Computed values

Ca₂BiTaO₆ in P2₁ by hybrid DFT (HSE06) -> calculated band gap 4.67 eV
Cs₄Hg₃ZnGa₄Te₁₂ in C2/c by hybrid DFT (HSE06) -> calculated band gap 1.81 eV
GaGeAsTe in R3m by hybrid DFT (HSE06) -> calculated band gap 0.57 eV
Ca₂AlSiAs in P6₃mc, non-spin-polarized by hybrid DFT (HSE06) -> calculated band gap 0.42 eV
Li₃MgGe₅ in Amm2 by DFT (r2SCAN) -> calculated band gap 0.00 eV
K₂(NO₃)(N₃) in Pmn2₁ by r2SCAN+rVV10 -> calculated band gap 3.28 eV
beta-YPS by hybrid DFT (HSE06) -> calculated band gap 6.59 eV
LaCuO₂ in P6₃/mmc by hybrid DFT (HSE06) -> calculated band gap 3.82 eV
CuGa(CN)₄ in P-43m by hybrid DFT (HSE06) -> calculated band gap 5.62 eV
Li₄CuHgGe₂ in P-4m2 by r2SCAN+rVV10 -> calculated band gap 0.00 eV
NaMgGeTe₃ in P-31m by DFT (r2SCAN) -> calculated band gap 1.60 eV
HfGeBr6 in R3 by hybrid DFT (HSE06) -> calculated band gap 3.72 eV